First-principles data

| Compound | Space group | Case | Theory | Result |
|---|---|---|---|---|
| Ti$_2$MoAl$_5$ | Pmmm | - | r²SCAN | average DOS within approximately ±0.2 eV of the Fermi level 0.570 states/eV per atom |
| TiNbVBi | I4/mmm | - | r²SCAN | average DOS within approximately ±0.2 eV of the Fermi level 0.712 states/eV per atom |
| CoSi$_2$ | I4/mcm | - | LDA | average DOS within approximately ±0.2 eV of the Fermi level 0.342 states/eV per atom |
| ordered TaHfGe$_{0.5}$Si$_{0.5}$ | P4mm | - | PBEsol | average DOS within approximately ±0.2 eV of the Fermi level 0.622 states/eV per atom |
| ordered Ta$_{1.5}$Nb$_{0.5}$Cr | P4/mmm | using the Ta$_3$NbMo$_2$ cell parameters | r²SCAN | average DOS within approximately ±0.2 eV of the Fermi level 1.192 states/eV per atom |
| TiZn$_2$Sb | I$\bar{4}$m2 | using the ZrZn$_2$Sb cell parameters | rSCAN | average DOS within approximately ±0.2 eV of the Fermi level 0.514 states/eV per atom; average band velocity magnitude at E$_F$ 3.837 10⁵ m/s |
| VW$_3$ | Immm | - | r2SCAN+D3(BJ) | average DOS within approximately ±0.2 eV of the Fermi level 0.390 states/eV per atom; average band velocity magnitude at E$_F$ 7.211 10⁵ m/s; direction-averaged ω$_p$ 6.655 eV; orientation-averaged ρλ product 9.864 10⁻¹⁶ Ω m²; energy per atom referenced to the Fm$\bar{3}$m structure 6.29 meV per atom |
| orthorhombic Mo1 Ni1 Si3 Zr1 | #38 | with the lattice vectors of ZrHfNiSi3 | r2SCAN+rVV10 | average DOS within approximately ±0.2 eV of the Fermi level 0.496 states/eV per atom |
| CoAuCu | P3m1 | (11$\bar{2}$0) plane strained biaxially by +2% | HISS | average DOS within approximately ±0.2 eV of the Fermi level 0.243 states/eV per atom; spin polarisation near the Fermi level -9.15 %; maximum local spin moment 1.996 μB; strain-induced change in total energy 4.484 meV per atom; average in-plane stress (tensile positive) 3.831 GPa |
| NbTiMo4 | Cmmm | - | r²SCAN | average DOS within approximately ±0.2 eV of the Fermi level 0.561 states/eV per atom; direction-averaged ω$_p$ 6.479 eV; orientation-averaged ρλ product 8.340 10⁻¹⁶ Ω m² |
| Zr$_2$AuZn | Pmmm | - | OFR2 | average DOS within approximately ±0.2 eV of the Fermi level 0.840 states/eV per atom; average band velocity magnitude at E$_F$ 4.555 10⁵ m/s |
| IrPt$_4$ | I4/m | ε = +2% along [110], all other strain components zero | r²SCAN | average DOS within approximately ±0.2 eV of the Fermi level 1.496 states/eV per atom; strain-induced change in total energy 7.138 meV per atom; longitudinal stress in uniaxial tension (+) or compression (−) 7.150 GPa |
| Ag$_2$CuAl$_3$ | P3m1 | - | optB88-vdW | average DOS within approximately ±0.2 eV of the Fermi level 0.305 states/eV per atom |
| Ta$_6$NiPt$_3$ | Amm2 | (100) plane strained biaxially by +0.75% | HSE06 | average DOS within approximately ±0.2 eV of the Fermi level 0.606 states/eV per atom; strain-induced change in total energy 2.380 meV per atom; average in-plane stress (tensile positive) 3.100 GPa |
| D03 Mg$_3$Y | - | - | r2SCAN-L | average DOS within approximately ±0.2 eV of the Fermi level 0.442 states/eV per atom; average band velocity magnitude at E$_F$ 6.449 10⁵ m/s |
| ordered Ba$_{0.5}$Sr$_{1.5}$Zn | P4mm | -1% uniaxial deformation along [001] | v2-sregTM | average DOS within approximately ±0.2 eV of the Fermi level 0.887 states/eV per atom |
| Ga$_2$AlN$_2$P | P3m1 | - | vdW-DF-cx | average DOS within approximately ±0.2 eV of the Fermi level 0.092 states/eV per atom |
| MnOsSi$_4$ | P4/mmm | - | rSCAN | average DOS within approximately ±0.2 eV of the Fermi level 0.363 states/eV per atom |
| Ta$_2$CdC | P6$_3$/mmc | - | PBEsol | average DOS within approximately ±0.2 eV of the Fermi level 0.319 states/eV per atom; Voigt–Reuss–Hill shear modulus 100.3 GPa; Young's modulus E in the Hill approximation 254.4 GPa; stiffness matrix element C11 332.0 GPa; stiffness matrix element C12 130.8 GPa; stiffness matrix element C13 113.1 GPa |
| ordered Si$_{0.5}$Sn$_{0.5}$ | Pmna | - | vdW-DF-cx | average DOS within approximately ±0.2 eV of the Fermi level 0.092 states/eV per atom |
| Sr$_2$PdCu | R3m | (11$\bar{2}$0) plane strained biaxially by -2% | r2SCAN+SOC | average DOS within approximately ±0.2 eV of the Fermi level 0.643 states/eV per atom; average band velocity magnitude at E$_F$ 4.852 10⁵ m/s; strain-induced change in total energy 3.843 meV per atom; average in-plane stress (tensile positive) -0.982 GPa |
| Ba$_2$AuIn$_3$ | Cm | (001) plane strained biaxially by +1.5% | r²SCAN | average DOS within approximately ±0.2 eV of the Fermi level 0.641 states/eV per atom; strain-induced change in total energy 2.889 meV per atom; average in-plane stress (tensile positive) 0.975 GPa |
| RuRhInSn | F$\bar{4}$3m | - | SOGGA11 | average DOS within approximately ±0.2 eV of the Fermi level 0.593 states/eV per atom; average band velocity magnitude at E$_F$ 3.439 10⁵ m/s; Voigt–Reuss–Hill shear modulus 44.23 GPa; Young's modulus E in the Hill approximation 120.9 GPa; stiffness matrix element C11 196.6 GPa; stiffness matrix element C12 129.2 GPa |
| Cu$_2$Al | P$\bar{3}$m1 | - | r²SCAN | average DOS within approximately ±0.2 eV of the Fermi level 0.214 states/eV per atom |